Computed values

| formula | case | method | remark | distance from the sheet's mid-plane [Å] |
|---|---|---|---|---|
| K adatom on a free-standing 1H-MoS2 monolayer with two neighbouring V_S2 column vacancies, top and bottom S missing in each | where it lands | r²SCAN+rVV10 | this method missed its lab check | 3.34 |
| one In atom on free-standing pristine monolayer 1H-MoS2 | where it lands | r²SCAN+rVV10 | this method missed its lab check | 3.73 |